Simulation summary

| crystal | functional | separation work [J/m^2] | shortest interfacial contact distance [Å] | work function of CaTi2O4 minus that of Ho [eV] |
|---|---|---|---|---|
| Cmcm CaTi2O4(001) on P63/mmc Ho(0001) | r2SCAN+rVV10 | 2.36 | 2.10 | -0.51 |